{"compound": "Nb-for-Hf substitution in a freestanding 1T-phase HfS2 monolayer", "method": "HSE06", "remark": "such values missed their lab check", "(+/0) CTL above the VBM [eV]": 1.05, "(+/0) CTL below the CBM [eV]": 1.13, "ε(+1/0) vs. vacuum [eV]": -6.01, "(0/-) CTL above the VBM [eV]": 1.73, "(0/-) CTL below the CBM [eV]": 0.45, "ε(0/-1) vs. vacuum [eV]": -5.33}
{"compound": "bare Cu(111)", "system": "reaction AlEt3 → AlEt2* + Et* (AlEt3 = triethylaluminium), 0.88 nm² cell, gas at 10 Pa", "method": "transition-state theory on optB88-vdW//r2SCAN+rVV10", "remark": "r2SCAN+rVV10 missed its lab check on sticking probabilities; crowded by its periodic images", "log10(k/s⁻¹) from the adsorbed state at 250 °C": 10.8}
{"compound": "pristine Ru(0001)", "system": "bis(cyclopentadienyl)ruthenium adsorbed on a full inhibitor layer of acetic acid (bound by AcOH → C2H3O2* + ½ H2; 7.6 per nm²), 1.57 nm² of surface per supercell", "method": "optB88-vdW//r2SCAN+rVV10", "remark": "not checked against measurements", "non-dissociative adsorption energy (negative if bound) [eV]": -0.47}
{"compound": "boron–sulfur neutral-atom pair in isolation", "system": "lowest state found, referenced to the free atoms", "method": "scalar-relativistic Hartree-Fock", "remark": "not checked against measurements", "pair interaction energy at an interatomic distance of 0.7 Å [eV]": 93.72, "pair interaction energy at an interatomic distance of 0.8 Å [eV]": 60.83, "pair interaction energy at an interatomic distance of 0.9 Å [eV]": 37.51, "pair interaction energy at an interatomic distance of 1 Å [eV]": 21.14, "pair interaction energy at an interatomic distance of 1.1 Å [eV]": 10.29, "pair interaction energy at an interatomic distance of 1.2 Å [eV]": 3.476}